First-principles data

r2SCAN+rVV10 with HSE06 band edges predicts that an interstitial cobalt atom in 2H-tungsten disulfide (P63/mmc) has a number of unpaired electrons in the +1 charge state of 2, a number of unpaired electrons in the 0 charge state of 1 and a number of unpaired electrons in the -1 charge state of 0.00.
r2SCAN with HSE06 band edges gives a magnesium-on-tin antisite defect in beta-NaFeO2-type magnesium tin nitride a number of unpaired electrons in the -1 charge state of 1 and a number of unpaired electrons in the -2 charge state of 0.00.
r2SCAN with HSE06 band edges predicts that a hafnium vacancy in Hf2RhIrAs2 (Pm) (Wyckoff site 1a, x = 0, y = 0, z = 0) has a number of unpaired electrons in the +1 charge state of 1.
r2SCAN+rVV10 with HSE06 band edges gives oxygen on the chlorine site in elpasolite Cs2NaErCl6 a number of unpaired electrons in the +1 charge state of 0.00, a number of unpaired electrons in the 0 charge state of 1 and a number of unpaired electrons in the -1 charge state of 0.00.
r2SCAN+rVV10 with HSE06 band edges gives nitrogen on the tellurium site in In2TeSe2 (I41md) a number of unpaired electrons in the 0 charge state of 1 and a number of unpaired electrons in the -1 charge state of 0.00.
r2SCAN with HSE06 band edges gives a gallium vacancy in ordered CuGa0.5Al0.5O2 (P-3m1) (remark: further charges may be stable) a number of unpaired electrons in the -2 charge state of 1 and a number of unpaired electrons in the -3 charge state of 0.00.
r2SCAN+rVV10 with HSE06 band edges gives an oxygen vacancy in Sr4Bi2O (I4/mmm) (remark: further charges may be stable; By its imaginary polar vibration the perfect crystal would distort at 0 K, and these numbers are for the undistorted form) a number of unpaired electrons in the +1 charge state of 1 and a number of unpaired electrons in the 0 charge state of 0.00.
r2SCAN+rVV10 with HSE06 band edges predicts that niobium on the zirconium site in ZrSnS3 (Pnma) has a number of unpaired electrons in the +1 charge state of 0.00, a number of unpaired electrons in the 0 charge state of 1, a number of unpaired electrons in the -1 charge state of 2 and a number of unpaired electrons in the -2 charge state of 3.
r2SCAN+rVV10 with HSE06 band edges gives a molybdenum vacancy in W2MoSe6 (P-6m2) a number of unpaired electrons in the -1 charge state of 3.
r2SCAN with HSE06 band edges predicts that indium on the cadmium site in Cu2CdSiSe2S2 (C2) has a number of unpaired electrons in the +1 charge state of 0.00, a number of unpaired electrons in the 0 charge state of 1 and a number of unpaired electrons in the -1 charge state of 0.00.
r2SCAN+rVV10 with HSE06 band edges gives zirconium on the actinium site in Ac3Si2S8I (C2/c) (8f site at (0.2, 0.38, 0.68)) a number of unpaired electrons in the +1 charge state of 0.00, a number of unpaired electrons in the 0 charge state of 1 and a number of unpaired electrons in the -1 charge state of 2.
r2SCAN with HSE06 band edges gives nickel on the carbon site in 3C-silicon carbide a number of unpaired electrons in the +2 charge state of 0.00, a number of unpaired electrons in the +1 charge state of 1 and a number of unpaired electrons in the 0 charge state of 0.00.